Calculated properties

- Ti₂AlAg [P4/mmm]: r²SCAN+D3(BJ)-ATM density of states within about 0.4 eV of the Fermi energy 1.071 states/eV per atom, TiAl–TiAg mixing energy (P4/mmm endmembers as reference) 7.771 meV atom⁻¹